First-principles data

## VMnRu2 [P4/mmm]
DFT-HSE06 results
magnetic moment: 1.03 μ_B/atom

## CdTiMg2 [P4/mmm]
DFT-HSE06 results
remark: not the ground state
magnetic moment: 0.52 μ_B/atom

## RuCrZrV [P4mm], same cell size and shape as TaZrCrRu
rev-vdW-DF2 results
magnetic moment: 0.17 μ_B/atom

## Mn2GaBi3 [P-4m2]
AM05 results
magnetic moment: 1.16 μ_B/atom

## CuGdO2 [P63/mmc], (0001) plane strained biaxially by -1%
DD-r2SCANH results
magnetic moment: 1.75 μ_B/atom

## Al3MnTiHf2 [P6mm], uniaxial strain ∥ [11-20]: -2%
DFT-PBEsol results
magnetic moment: 0.16 μ_B/atom

## MnCdTe2 [Pmm2], same cell size and shape as CdZnTe2
DFT-r2SCAN results
magnetic moment: 1.25 μ_B/atom

## CoW3 [Pm-3n], same cell size and shape as V3Co
TM results
magnetic moment: 0.23 μ_B/atom